Computed values

We ran r2SCAN on the Zr-Rh-Au compound ZrRhAu2 in I4/mmm and found that its states at Fermi level with spin-orbit coupling is 0.29 per eV per atom.
We ran r2SCAN on V6NS2 in C2/m and found that its states at the Fermi level per eV per atom of its element (V 3d) is 0.97, its states at the Fermi level per eV per atom of its element (N 2p) is 0.079 and its states at the Fermi level per eV per atom of its element (S 3p) is 0.10.